Benchmark for antifluorite Cu2Te

Lattice constant a. Calculations give 6.176 Å with PBE. Measurements give 6.1 Å (fcc cubic), 6.12 Å (cubic high-temperature, high-temperature phase, above 568 C), 6.11 Å (anti-CaF2 type) and 6.03 Å (cubic f.c.).